Calculated properties

We ran r²SCAN on tetragonal Pb2 Pu1 (I4₁/amd) and found that its Pu–Pb nearest-neighbor distance is 3.30 Å and its smallest lead–lead separation d_min is 3.33 Å.